Formula & Symmetry & Functional & Result \\
\hline
BaMg$_2$Si$_2$ & P4/nmm, tetragonal & r2SCAN meta-GGA & average atomic basin volume of barium from Bader analysis 27.6 Å3; average atomic basin volume of magnesium from Bader analysis 7.4 Å3; average atomic basin volume of silicon from Bader analysis 39.0 Å3 \\
AgCr$_2$S$_4$ & C2/m, monoclinic & r2SCAN meta-GGA & resistivity–mean free path product along the worst axis 42.5 ×10⁻¹⁶ Ω m²; degree of transport spin polarisation 66 % \\
V$_3$W & Immm, orthorhombic & r2SCAN meta-GGA & shortest V–W distance 2.60 Å; distance between nearest vanadium atoms 2.63 Å \\
BaRuRhP2 & I-4m2 & r2SCAN meta-GGA & Ru quadrupolar coupling constant C$_Q$ (absolute value) 15.7 MHz; maximum ruthenium nuclear quadrupole resonance (NQR) frequency 4.70 MHz; rhodium electric field gradient (V$_{zz}$) 3.14 ×10²¹ V/m²; EFG asymmetry parameter η at the Rh site 0.00; phosphorus electric field gradient (V$_{zz}$) -2.42 ×10²¹ V/m²; EFG asymmetry parameter η at the P site 0.78 \\